[DFT (r2SCAN)] trigonal Cu₂Ga₃ in P3̄m1, no. 164, under uniaxial strain of +2.25% in the [0001] direction (remark: without LO-TO splitting): top optical phonon = 210 cm⁻¹
[BLYP+D3] monoclinic Al₂Se₂ClBr in Cm, no. 8, constrained to the Al₂Te₂ClBr lattice (remark: without LO-TO splitting): top optical phonon = 516 cm⁻¹
[DFT (r2SCAN)] tetragonal NiPtCu₈ in P4/m, no. 83, +1.6% equibiaxial strain in (001), other strain components zero (remark: without LO-TO splitting): top optical phonon = 233 cm⁻¹
[DFT (PBEsol)] tetragonal LaCoNiAs₂ in I4̄m2, no. 119, under uniaxial strain of -3% in the [001] direction (remark: without LO-TO splitting): top optical phonon = 255 cm⁻¹
[DFT (r2SCAN)] rhombohedral Ti₂CoAl₃ in R3̄m, no. 166, pressurized to 8 GPa (remark: without LO-TO splitting): top optical phonon = 591 cm⁻¹
[DFT (PBEsol)] hexagonal NbPdGa in P6̄m2, no. 187 (remark: without LO-TO splitting): top optical phonon = 244 cm⁻¹
[HSE12s] monoclinic MgCd₂ZnSO₃ in Pm, no. 6, under uniaxial strain of -0.8% in the [010] direction (remark: without LO-TO splitting): top optical phonon = 545 cm⁻¹
[PET-MAD-S 1.6 (machine-learned potential)] rhombohedral HfTeF₂ in R3m, no. 160 (remark: without LO-TO splitting): top optical phonon = 481 cm⁻¹
[PET-MAD-S 1.6 (machine-learned potential)] tetragonal Ti₂ZnSn in P4/mmm, no. 123 (remark: without LO-TO splitting): top optical phonon = 280 cm⁻¹
[DFT (r2SCAN)] rock-salt HfC in Fm3̄m, no. 225, under uniaxial strain of +1% in the [110] direction (remark: without LO-TO splitting): top optical phonon = 427 cm⁻¹
[DFT (PBEsol)] SrAg6F8 in R-3, +1.5% uniaxial strain along [1-100] (remark: without LO-TO splitting): top optical phonon = 356 cm⁻¹
[DFT (PBEsol)] Al5AsSb4 in R3m, at 1 GPa (remark: without LO-TO splitting): top optical phonon = 359 cm⁻¹
[SOGGA] triclinic Sn₃As₂SeS₅ in P1, no. 1 (remark: without LO-TO splitting): top optical phonon = 348 cm⁻¹
[PET-OMat-S (machine-learned potential)] tetragonal ordered AlP₀.₄As₀.₆ in I4̄m2, no. 119 (remark: without LO-TO splitting): top optical phonon = 438 cm⁻¹
[DFT (PBEsol)] rhombohedral In₄Ga₃As₇ in R3m, no. 160 (remark: without LO-TO splitting): top optical phonon = 256 cm⁻¹
[hybrid DFT (HSE06)] ScZr4Mg in Cmmm (remark: without LO-TO splitting): top optical phonon = 248 cm⁻¹